NaGa3Ge (space group P4/mmm), (101) surface / r²SCAN / surface energy γ 0.5 J m-2
monoclinic O3 Sr2 Zn1(11-1) slab (space group C2/c, monoclinic) / r²SCAN / surface energy γ 1.0 J m-2
orthorhombic Ga2 Ir1 Ni6 Zn3(100) slab (space group Pmmm, orthorhombic), spin-unpolarized / r²SCAN / surface energy γ 1.8 J m-2
rhombohedral Ca3 Sn2 Te4(0001) slab (space group R-3m, rhombohedral) / r²SCAN / surface energy γ 0.5 J m-2
cubic Bi3 Ir1 O6(211) slab (space group Ia-3, cubic) / r²SCAN (remark: perhaps lowered by a distortion) / surface energy γ 0.3 J m-2
BaBeHF3 (space group Pnma), (210) surface / r²SCAN / surface energy γ 0.4 J m-2
tetragonal B2 Cu1 O4(213) slab (space group I-4, tetragonal) / r2SCAN+U (remark: may be polar) / surface energy γ 1.1 J m-2
monoclinic Br36 Hf1 Mg6 Pd5(001) slab (space group C2, monoclinic) / r²SCAN / surface energy γ 0.0 J m-2
cubic Ca3 Mg1 Se4(110) slab (space group Pm-3m, cubic) / r2SCAN+rVV10 / surface energy γ 0.7 J m-2
chalcopyrite MgSnP2(103) slab / r²SCAN / surface energy γ 0.9 J m-2
Al3SiTe2 (space group R3m), (0001) surface / r2SCAN+rVV10 / surface energy γ 0.1 J m-2
monoclinic Hg1 S1 Se3 Zn3(010) slab (space group Cm, monoclinic) / r2SCAN+rVV10 / surface energy γ 0.8 J m-2
Hf3N4 (space group Pnma), (100) surface / r²SCAN / surface energy γ 1.6 J m-2
Ta3Be2Si (space group Fddd), (001) surface / r²SCAN / surface energy γ 2.9 J m-2
(SF6)(F2) (space group C2/c), (10-4) surface / r2SCAN+rVV10 / surface energy γ 0.1 J m-2
hexagonal B2 Co3 Y1(21-31) slab (space group P6/mmm, hexagonal) / r²SCAN / surface energy γ 2.5 J m-2